Calculated properties

At the transition-state theory on RPBE//r2SCAN+rVV10 level, the reaction La-O-H* + ZrCl4 → La-O-ZrCl3* + HCl (next cycle's ligand exchange; following O-H* + LaCp3 → O-La(C5H5)2* + CpH and then O-La(C5H5)2* + H2O → O-La(C5H5)(OH)* + CpH and then O-La(C5H5)(OH)* + H2O → O-La(OH)2* + CpH; the grafted La is bonded to two O and two OH of the surface) on α-cristobalite SiO2(101) with 4.9 single silanols per nm² (1.63 nm² cell) (remark: r2SCAN+rVV10 missed its lab check on barriers; a lower path may exist; the starting surface has a lower form) shows a base-10 log of the elementary-step rate constant, in s⁻¹, from the adsorbed initial state at 100 °C of 2.8, a base-10 log of the elementary-step rate constant, in s⁻¹, from the adsorbed initial state at 200 °C of 5.1, a base-10 log of the elementary-step rate constant, in s⁻¹, from the adsorbed initial state at 300 °C of 6.6 and a base-10 log of the elementary-step rate constant, in s⁻¹, from the adsorbed initial state at 400 °C of 7.7.